Computed values

- Fe8O16SnZn3 in No. 115: PBE+U lattice constant a 6.072 Å, lattice constant c 8.628 Å
- AuIn2 in No. 12, lattice parameters set to CuIn2 values: PBEsol density of states within about 0.2 eV of the Fermi level 0.293 states/eV per atom, mean Fermi velocity 11.35 10⁵ m/s
- S8Ti2VW in No. 35, (001)-plane biaxial strain: +1.2%: GFN1-xTB (tight binding) (remark: doubtful: it relaxed to a cell whose proportions differ from the given one's by over 8%) density of states within about 0.4 eV of the Fermi level 1.364 states/eV per atom, energy relative to the unstrained cell 2.373 meV/atom, mean in-plane stress, positive in tension 1.688 GPa
- CdIrLi2 in No. 216: optB86b-vdW lowest optical phonon at the zone centre (negative if imaginary) 138.6 cm⁻¹
- BaCoF4 in Cmc21, +1% biaxial strain in the (001) plane: LDA net moment 0.5 μB/atom
- ordered CdGa0.5In1.5O4 in No. 166: PBEsol mean electron mass 0.16 m_e
- ordered HgSe0.25Te0.75 in No. 115: r²SCAN shear modulus (Hill average) 12.97 GPa, Young's modulus (Hill average) 35.30 GPa, elastic constant C11 64.95 GPa, elastic constant C12 25.21 GPa, elastic constant C13 37.44 GPa, elastic constant C33 51.41 GPa
- Cs2Ba2Cl3Br3 in P-4m2: MACE-MPA-0 (machine-learned potential) lowest optical phonon at the zone centre (negative if imaginary) -31.32 cm⁻¹
- ordered In0.75Ga0.25Sb in No. 25: PBEsol elastic Debye temperature 202.4 K
- AlCo4Mo in No. 216: EAM (force field) shear modulus (Hill average) 59.40 GPa, Young's modulus (Hill average) 156.5 GPa, elastic constant C11 203.4 GPa, elastic constant C12 112.2 GPa, elastic constant C44 70.88 GPa, Poisson's ratio (Hill average) 0.317
- TbAs in Fm-3m, -0.75% biaxial strain in the (001) plane: SevenNet-0 (machine-learned potential) energy relative to the unstrained cell 1.448 meV/atom, mean in-plane stress, positive in tension -1.259 GPa
- Co11Rh in No. 25: PBEsol lattice constant a 2.495 Å, lattice constant b 11.98 Å, lattice constant c 4.289 Å, density 9.731 g/cm³, mean distance to the nearest neighbour 2.431 Å, shortest distance from Co to its first shell of neighbours 2.412 Å
- Co3Ni3Pt in No. 160: PET-OMat-S (machine-learned potential) volume 12 Å³/atom
- boron nitride in No. 42, (010)-plane biaxial strain: -2.4%: rev-vdW-DF2 longest distance from N to its first shell of neighbours 1.415 Å, strain normal to the (010) plane -0.250 %
- CdHfIn2O6 in No. 187: SevenNet-l3i5 (machine-learned potential) shear modulus (Hill average) 17.21 GPa, Young's modulus (Hill average) 49.22 GPa, elastic constant C11 193.0 GPa, elastic constant C12 186.2 GPa, elastic constant C13 75.85 GPa, elastic constant C33 115.3 GPa
- wurtzite indium arsenide: PBEsol energy of formation -0.2 eV/atom; vs experiment: InAs (F-43m): formation enthalpy = -58.6 kJ/mol (298 K)
- cubic lead titanate in No. 221: HSE06 theoretical band gap 2.7 eV
- FeHf6STe in No. 174: r²SCAN (remark: doubtful) mean distance to the nearest neighbour 2.658 Å
- AgCdIrSn in No. 4, (100)-plane biaxial strain: -1.6%: PBE volume 19 Å³/atom
- NiFe in R-3m: r²SCAN density of states within about 0.4 eV of the Fermi level 1.013 states/eV per atom, largest spin moment on one atom 2.447 μB; vs experiment: Fe0.5Ni0.5 (alloy, Fm-3m): ordered moment = 2.54 μB (single crystal, for Fe, 300 K, disordered, neutron scattering)
- CsMn2P2 in No. 139, (110)-plane biaxial strain: -1.5%: PBE strain normal to the (110) plane 0.473 %
- ordered GeHf0.5Zr0.5O3 in No. 123: SevenNet-l3i5 (machine-learned potential) energy of formation -2.0 eV/atom
- Rb3Co2O4 in Cmcm: PBE+U energy of formation -1.4 eV/atom
- RuW7 in No. 229, -1.6% axial strain in the [111] direction: CHGNet 0.3.0 (machine-learned potential) energy relative to the unstrained cell 3.263 meV/atom, uniaxial stress, positive in tension -4.179 GPa